Calculated properties

With r²SCAN, we obtain for rhombohedral La2ON(10-17) (space group R-3m, no. 166) a vacuum work function of 2.05 eV. Calculations on orthorhombic ScRu2B2(1 0 1) (space group Fddd, no. 70) with r²SCAN yield a vacuum work function of 3.79 eV. With r2SCAN+rVV10, we obtain for hexagonal Rb2Na(11-23) (space group P6_3/mmc, no. 194) a vacuum work function of 2.01 eV. With r²SCAN, we obtain for the (001) surface of Mn2Al2Si (space group P4/nmm) a vacuum work function of 4.61 eV. With r²SCAN, we obtain for trigonal Sc4Cu7Be(10-11) (space group P-3m1, no. 164) a vacuum work function of 3.16 eV. Calculations on hexagonal TmAl2Ge2(10-12) (space group P6_3/mmc, no. 194) with r²SCAN yield a vacuum work function of 4.34 eV. With r²SCAN, we obtain for bcc elemental barium(1 1 0) a vacuum work function of 2.38 eV. In the lab, Ba (Im-3m) shows a work function of 2.49 eV (polycrystal, averaged literature data). With r²SCAN, we obtain for orthorhombic ScMo3B8(0 2 1) (space group Fmmm, no. 69) a vacuum work function of 4.53 eV.